bixbyite In₂O₃ (Ia-3), O-site P, net spin 1 μB at charge +2 and 0 μB at charge +1 by DD-r²SCAN (remark: it has rearranged away from the named sites; one charge is never the lowest (negative U); the host also self-traps holes; such barriers missed their lab check, and real ones can be far lower) → activation barrier for capture of a hole at charge +1, Marcus model 0.39 eV
amorphous mixed oxide of indium, gallium and zinc in the atomic proportions 4:2:3, O atom (neighbours In at 2.04 Å (which has 5 O), In at 2.08 Å (5 O), In at 2.15 Å (6 O)), defect-free, quenched sample 3, rearranged to a lower form, 1 eV broadening, energy scale calibrated to ZnO's measured peak by r²SCAN with half a core hole (remark: not checked against measurements; a learned potential made the glass) → O K-edge XAS peak cross-section (1st of 2 peaks) 1.07 Mb, O K-edge absorption cross section at the 2nd of 2 peaks 0.97 Mb
amorphous InGaZnO₄ (a-InGaZnO₄), O atom (bonded to 1 In, 1 Ga and 2 Zn at 1.86 to 2.20 Å), defect-free, quenched sample 6 by LAK on r²SCAN geometries (remark: such values missed their lab check; a learned potential made the glass) → NQCC C_Q for ¹⁷O -2.84 MHz
atomic F adsorbed on Si0.5Ge0.5(100)-(2×1), with one Cl on each dimer atom, coverage 0.82 per nm² by ωB97M-V//r²SCAN+rVV10 (remark: not checked against measurements; one random arrangement of the alloy; a bond of the surface opens) → adsorption energy E_ads (negative = exothermic) -4.00 eV, adsorption energy per half F₂ molecule consumed, free F₂ as reference -3.18 eV
an isolated pair of neutral Sn and Xe atoms, lowest electronic state found, spin-unrestricted by scalar-relativistic r²SCAN → S² expectation value at an internuclear distance of 0.35 Å 2.01, S² expectation value at an internuclear distance of 0.4 Å 2.01, S² expectation value at an internuclear distance of 0.45 Å 2.01, S² expectation value at an internuclear distance of 0.5 Å 2.01, S² expectation value at an internuclear distance of 0.6 Å 2.29, S² expectation value at an internuclear distance of 0.7 Å 2.00
gas-phase abstraction from SiHCl₃ by atomic hydrogen to form SiHCl₂ and HCl by r²SCAN-D4//ωB97X-D3(BJ) (remark: the same calculation in ωB97M-V missed its lab check on activation energies) → 298 K activation enthalpy for the doublet channel measured from the separated-reactant asymptote 48.7 kJ mol⁻¹
bare, unpassivated NiSi(010) (space group No. 62, Pnma setting, b shortest), Br atom (bonded to Si of the surface) of reacted SiBr4 (split into Br3Si (on Ni and Si) and Br (on Si)), coverage 0.89 per nm² by r²SCAN ΔSCF on r²SCAN+rVV10 geometries (remark: its lab check passed, but had no case like this; the thin slab distorts; the surface is metastable, as it has a lower form; other products may be lower) → Br 3d5/2 BE (vs. EF, one-point calibration to experiment) 68.83 eV
Mg-doped stepped Ir(211) (one dopant atom on the Ir site 0.7 Å below the surface) by rev-vdW-DF2 → vertical offset of Mg above the highest atoms of the clean substrate -0.15 Å, deviation of the magnesium atom from the regular lattice position 0.62 Å, d_min(Mg–Ir) 2.73 Å, partial charge on Mg from Bader analysis 1.50 e, maximum host-atom displacement 0.07 Å
solid-phase W(C₆H₆)₂, molecular crystal, space group Pa-3, 4 formula units per primitive cell, hypothetical packing copied from the Cr analogue by r²SCAN+rVV10//rev-vdW-DF2 (remark: the same calculation in rev-vdW-DF2 missed its lab check on differences between like compounds; melting and decomposition are ignored; the crystal wasn't fully relaxed) → log10 of the vapor pressure in Pa at 25 °C -3.9, log10 of the vapor pressure in Pa at 100 °C -0.3, log10 of the vapor pressure in Pa at 150 °C 1.4, log10 of the vapor pressure in Pa at 200 °C 2.7, T_subl at p_sat = 1 Torr 449 K
reaction MoO(Cp)* → MoO* + (Cp)* on Mo(111) by RPBE//rev-vdW-DF2 (remark: this method puts whole depositions too far uphill) → surface reaction energy ΔE, each adsorbate in its own cell -0.23 eV
the aqueous cleavage of the Si-N bond of SiF3-N(SiH3)2 (a cluster model of silicon nitride) by H3PO4 with H3O⁺, 3 further explicit waters, etchant at 1 mol/L, its parts already together, associative path by LC-ωPBE-D3(BJ)/SMD//B3LYP-D4 (remark: this method missed its lab check; ωB97M-V's Si-N barriers are far below those from measured etch rates) → Gibbs energy of activation at 25 °C taken as the largest increase from the reactants or any preceding minimum 31.4 kJ mol⁻¹, per-bond log10 TST rate (rate in s⁻¹) for 1 M preassociated etchant at T = 25 °C 7.3
orthorhombic hafnium oxide HfO₂ (Pca2₁), migration of the P interstitial, path: the lowest for long-range travel along one line, charge -1 by HSE06 (remark: a rival form or path lies close; not checked against measurements) → lowest principal component of the activation elastic dipole tensor, transition state minus the orientation average of the ground state (positive if the crystal expands) -19.7 eV, middle eigenvalue of ΔP = P_saddle − ⟨P_ground state⟩, with ⟨ ⟩ the average over orientations (positive for lattice expansion) -2.7 eV, ΔP_max, largest principal elastic dipole of the transition state after subtracting the orientation-averaged ground-state dipole (positive for dilatation of the crystal) 13.7 eV
wz-Al₀.₇₅Sc₀.₂₅N with O impurities on 6.25% of anion lattice sites, compensated by vacancies on 2.08% of cation lattice sites, stress-free, one quasi-random Al35Sc12N45O3 cell by LDA → open-circuit longitudinal sound velocity along the c axis 9.10 km s⁻¹
gas-phase dissociative electron attachment e⁻ + SnMe(SiH3) → SnMe + SiH3⁻ by B2GP-PLYP-D3(BJ)//ωB97X-D3(BJ) (remark: not checked against measurements) → minimum energy thermochemically required for the reaction at 0 K 0.96 eV
clean (100) facet of MgO, etch step *Mg + *OH + HCl(g) → *Mg-Cl + H2O(g) (HCl turning OH into H2O; once the site has reacted with 1 HCl), 1.41 nm² cell by r²SCAN+rVV10 (remark: charges from the smooth valence density) → net Bader charge on the O atom involved in the reaction at the transition state -1.46 e, net Bader charge on the Cl atom involved in the reaction at the transition state -0.68 e, net Bader charge on the H atom involved in the reaction at the transition state 0.51 e
aqueous cleavage of the Si-O bond of Si(OSi(OH)3)2F-OSi(OH)3 (a cluster model of SiO2) by H3PO4, 3 further explicit waters, etchant at 1 mol/L, associative path by ωB97M-V/SMD//B3LYP-D4 (remark: this method missed its lab check) → gas-phase electronic component of the free-energy barrier at 25 °C -90.6 kJ mol⁻¹, ΔΔG‡_solv (continuum model, 25 °C) 84.1 kJ mol⁻¹, ZPE contribution to ΔG‡ at 25 °C 8.8 kJ mol⁻¹, thermal enthalpy contribution to the Gibbs free energy of activation at 25 °C -8.8 kJ mol⁻¹, entropic contribution (−TΔS‡) to the Gibbs free energy of activation at 25 °C 79.3 kJ mol⁻¹